{"formula": "CH2N on the Al/Ru-terminated (110) surface of RuAl", "xc": "RPBE//rev-vdW-DF2", "remark": "the same calculation in rev-vdW-DF2 missed its lab check", "E_form (ref. CH4(g), NH3(g), H2(g)) [eV]": 1.42}
{"formula": "CH3CH2O on I-precovered Mo(110) (5.3 I/nm²)", "case": "1.12 nm² of surface per periodic cell", "xc": "r²SCAN+rVV10//rev-vdW-DF2", "remark": "the same calculation in rev-vdW-DF2 missed its lab check on clean surfaces; the layer rearranges into a higher form than its reference, and a lower one may exist", "E_form (ref. CH4(g), H2O(g), H2(g)) [eV]": 0.50, "ΔE_ads relative to the clean surface (positive = weaker adsorption) [eV]": 0.64}
{"formula": "SiH3SiH2SiH2 adsorbed on the Si-terminated (110) face of Mo3Si after preadsorption of 3.7 N(CH3)2 species per nm²", "case": "1.35 nm² of surface per periodic cell", "xc": "optB88-vdW//rev-vdW-DF2", "remark": "the same calculation in rev-vdW-DF2 missed its lab check on clean surfaces; the layer rearranges into a higher form than its reference, and a lower one may exist; the search may have missed a lower arrangement of the layer", "E_f (vs. SiH4(g), H2(g)) [eV]": -1.42}
{"formula": "atomic Rh adsorbed on Al/Rh-terminated RhAl(110) precovered with 3.0 Cl per nm²", "case": "1.01 nm² of surface per periodic cell", "xc": "RPBE//rev-vdW-DF2", "remark": "the same calculation in rev-vdW-DF2 missed its lab check on clean surfaces", "E_form relative to bulk Rh [eV]": 0.83, "ΔE_ads relative to the clean surface (positive = weaker adsorption) [eV]": 0.07}
{"formula": "CH3CH2O adsorbed on the (0001) surface of Ru precovered with 1.9 chd per nm²", "case": "1.59 nm² cell, chd: 1,3-cyclohexadiene", "xc": "optB88-vdW//rev-vdW-DF2", "remark": "the same calculation in rev-vdW-DF2 missed its lab check on clean surfaces", "E_form (ref. CH4(g), H2O(g), H2(g)) [eV]": 0.76}
{"formula": "HfH(cyclo[CCHCHCHCH])(NH) adsorbed on Hf/N-terminated HfN(100)", "xc": "RPBE//rev-vdW-DF2", "remark": "the same calculation in rev-vdW-DF2 missed its lab check", "formation energy ΔEf with respect to solid hafnium and gaseous CH4, NH3 and H2 [eV]": 3.89}
{"formula": "SiHI2 adsorbed on Si-terminated TaSi2(10-12) precovered with 7.9 Br per nm²", "case": "1.53 nm² cell", "xc": "rev-vdW-DF2", "remark": "this method missed its lab check on clean surfaces; the surface itself rearranges; the layer has a lower arrangement that the search missed; may include a further rebuilding of the surface", "E_form (ref. HI(g), SiH4(g), H2(g)) [eV]": -1.05}
{"formula": "cyclo[C(CH2)CHCCHCH] adsorbed on Al-terminated D023-ZrAl3(110)", "xc": "r²SCAN+rVV10//rev-vdW-DF2", "remark": "the same calculation in rev-vdW-DF2 missed its lab check", "E_f (vs. CH4(g), H2(g)) [eV]": 7.32}